Computed values

Calculations on a substrate-free ultrathin film of anatase-type TiO2 (parent space group I41/amd, (101) orientation, 6 cation layers) (2×1 cell, bare, doped with 2 In for Ti and 1 O vacancy per 39 Å² cell, dopants in the second cation layer) with one-shot HSE06 on r2SCAN+rVV10 orbitals and geometries (remark: not checked against measurements) yield a solution energy (taking up bixbyite In2O3 and giving off rutile TiO2) of 1.313 eV per In.
With r2SCAN+rVV10, we obtain for a substrate-free film of 6 cation layers cut parallel to (10-10) from a wurtzite-type ZnO crystal (P63mc) (2×1 cell, bare, doped with 1 In for Zn and 1 N for O per 34 Å² cell, dopants in the second cation layer) (remark: not checked against measurements) a solution energy (taking up bixbyite In2O3 and NH3 and giving off wurtzite ZnO and H2O) of 2.089 eV per In and a change on doping in the vacuum-level step (face near the dopants minus far face) of 0.00 eV.
With one-shot HSE06 on r2SCAN+rVV10 orbitals and geometries, we obtain for a free-standing (100) film of 6 cation layers cut from β (C2/m) Ga2O3 (indexed on a 12.2 × 3.0 × 5.8 Å cell, 2×1 cell, bare, doped with 1 In for Ga per 35 Å² cell, dopants in the second cation layer) (remark: not checked against measurements) a solution energy (taking up bixbyite In2O3 and giving off β-Ga2O3) of 0.218 eV per In.